Task: estimate the PBEsol result for ordered AlP0.8Sb0.2 in I-4 (-4.5% biaxial strain in the (001) plane, other dimensions held).
Answer: strain energy 53.95 meV/atom and average in-plane stress (tensile positive) -9.520 GPa

Q: What does LDA give for zincblende gallium(III) antimonide in F-43m (+2.4% biaxial strain in the (111) plane, other dimensions held)?
A: The strain energy is 12.73 meV/atom and the average in-plane stress (tensile positive) is 2.874 GPa.

Task: estimate the r2SCAN result for tetragonal silicon(IV) sulfide (-4.5% uniaxial strain along [001]).
Answer: strain energy 3.727 meV/atom and tension-positive uniaxial stress -1.162 GPa

Task: estimate the LDA result for In2Ga4PAs5 in Pmm2 (-2.4% uniaxial strain along [001]).
Answer: strain energy 3.035 meV/atom and tension-positive uniaxial stress -1.674 GPa

Q: What does LDA give for ordered Cd0.2Hg0.8Se0.2Te0.8 in R3m (+4.5% biaxial strain in the (11-20) plane)?
A: The strain energy is 30.17 meV/atom and the average in-plane stress (tensile positive) is 3.299 GPa.

Q: What does MEAM (force field) give for MnFe2Ni in I4/mmm (+2% biaxial strain in the (001) plane, other dimensions held)?
A: The strain energy is 9.433 meV/atom and the average in-plane stress (tensile positive) is 6.080 GPa.

Q: What does PBEsol give for Mg2GaPN4 in Pmn21 (-0.8% biaxial strain in the (001) plane)?
A: The strain energy is 1.556 meV/atom and the average in-plane stress (tensile positive) is -2.866 GPa.

Q: What does r2SCAN give for ordered ZnSe0.6S0.2Te0.2 in Cm (-1% biaxial strain in the (001) plane)?
A: The strain energy is 1.295 meV/atom and the average in-plane stress (tensile positive) is -0.906 GPa.